Computed values

We ran r2SCAN-D4/SMD//B3LYP-D4 on the reaction between H<sub>2</sub>SO<sub>4</sub> and Si(OH)<sub>3</sub>(OSiF<sub>3</sub>) in aqueous solution giving SiF<sub>3</sub>(OS(O)<sub>2</sub>(OH)) and Si(OH)<sub>4</sub> (1 M undissociated species in pure water, implicit solvent only) (remark: checked against only a few measurements) and found that its Gibbs energy of reaction at 25 °C is 48.2 kJ/mol.
We ran ωB97M-V/C-PCM//B3LYP-D4 on the transformation of H<sub>2</sub>O<sub>2</sub> plus InCl<sub>2</sub>(PH<sub>2</sub>)(H<sub>2</sub>O) into H<sub>2</sub>O plus InCl<sub>2</sub>(OPH<sub>2</sub>)(H<sub>2</sub>O) under aqueous conditions (1 M undissociated species in pure water, implicit solvent only) (remark: checked against only a few measurements) and found that its Gibbs energy of reaction at 25 °C is -276.4 kJ/mol.